First-principles data

compound; case; functional; remark; result
amorphous HfO₂ film surface with an areal OH density of 6.7/nm²; "reaction O-H* + GaMe3 → O-GaMe2* + CH4 (GaMe3 = trimethylgallium) at a full inhibitor layer of (dimethylamino)trimethylsilane (bound by SiMe3(NMe2) + H* → SiC3H9* + C2H7N; 2.5 per nm²), 1.19 nm² cell"; r²SCAN+rVV10; one patch of a glass that a learned potential made; "reacting H-C distance at the transition state 1.38 Å; reacting Ga-O distance at the transition state 1.95 Å; reacting O-H distance at the transition state 1.26 Å; reacting Ga-C distance at the transition state 2.19 Å"
amorphous SiO₂ film surface with an areal OH density of 4.1/nm²; "reaction O-H* + Ru(tmm)(CO)3 → O-Ru(CO)3(tmm·H)* (Ru(tmm)(CO)3 = tricarbonyl(trimethylenemethane)ruthenium) at a full inhibitor layer of (dimethylamino)dimethyl(3,3,3-trifluoropropyl)silane (bound by SiMe2(C2H4CF3)(NMe2) + H* → SiC5H10F3* + C2H7N; 2.1 per nm²), less one molecule per cell,, 1.45 nm² cell"; r²SCAN+rVV10; "one patch of a glass that a learned potential made; the slab has a lower form"; "reacting H-C distance at the transition state 1.26 Å; reacting Ru-O distance at the transition state 2.86 Å; reacting O-H distance at the transition state 1.46 Å; reacting Ru-C distance at the transition state 2.58 Å"